electron-induced dipolar dissociation of gaseous SiCl(OSiH₃) into Cl⁻ and Si(OSiH₃)⁺ | CCSD(T)//ωB97X-D3(BJ) (remark: not checked against measurements) | E_th (thermochemical, 0 K) 7.33 eV
gas-phase electron–GeH(OH)₃ collision process yielding the Ge(OH)₃⁺ fragment ion, a neutral H atom and 2 free electrons | ωB97M-V//ωB97X-D3(BJ) (remark: not checked against measurements) | E_th (thermochemical, 0 K) 11.16 eV
As(OH)₂⁻ + OH channel of dissociative attachment to As(OH)₃ in the gas phase | CCSD(T)//ωB97X-D3(BJ) (remark: not checked against measurements) | E_th (thermochemical, 0 K) 3.15 eV
gas-phase dissociative electron attachment e⁻ + ZrCp(NMe2)2 → ZrCp(NMe2)⁻ + NMe2 | ωB97M-V//ωB97X-D3(BJ) (remark: not checked against measurements; a ground state's spin is unsure) | E_th (thermochemical, 0 K) 3.66 eV
gas-phase dissociative electron attachment e⁻ + GeMe(OMe) → Ge(OMe)⁻ + CH3 | PBE0-D3(BJ)//ωB97X-D3(BJ) (remark: not checked against measurements) | E_th (thermochemical, 0 K) 1.98 eV
gas-phase dissociative electron attachment e⁻ + GeCl2(NEtMe) → GeCl2 + NEtMe⁻ | B2GP-PLYP-D3(BJ)//ωB97X-D3(BJ) (remark: not checked against measurements) | E_th (thermochemical, 0 K) 0.72 eV
gas-phase dissociative electron attachment e⁻ + RhCp(CO)(PH3) → RhCp(PH3)⁻ + CO | B2GP-PLYP-D3(BJ)//ωB97X-D3(BJ) (remark: not checked against measurements) | E_th (thermochemical, 0 K) 1.68 eV
the gas-phase ion-pair formation e⁻ + SiHFClBr → SiHFBr⁺ + Cl⁻ + e⁻ | B2GP-PLYP-D3(BJ)//ωB97X-D3(BJ) (remark: not checked against measurements) | E_th (thermochemical, 0 K) 9.12 eV